Crystal & Space group & Case & Theory & Result \\
\hline
Ge2SiC & P3m1, #156 & (11-20) surface, 9.0 Å film & RPBE & E_vac − E_CBM 4.45 eV \\
niobium monoarsenide & I41md, #109 & (1 0 0) surface, 6.9 Å film & DFT (PBEsol) & surface energy 2.49 J/m^2 \\